DFT results

Within r²SCAN+U with independent particles and HSE06's gap, Mn4ZnO5 (I-4) (gap: HSE06, wavelength: 589, thickness: 500) is found to have an IPA optical dielectric constant of 4.05.
ZnLaNTe (Pna21) (gap: HSE06, wavelength: 589, thickness: 500) was studied in r²SCAN with independent particles and HSE06's gap, where its IPA optical dielectric constant equals 7.25.